Fr2PbCl4 in I4/mmm, tetragonal
functional: hybrid DFT (HSE06)
lattice constant a: 5.702 Å
lattice constant c: 17.78 Å
density: 4.568 g/cm³
mean distance to the nearest neighbour: 3.041 Å

Mg3Rh3In in R-3m, rhombohedral
functional: DFT (r2SCAN)
lattice constant a: 8.805 Å
lattice constant c: 5.362 Å
density: 6.869 g/cm³
mean distance to the nearest neighbour: 2.683 Å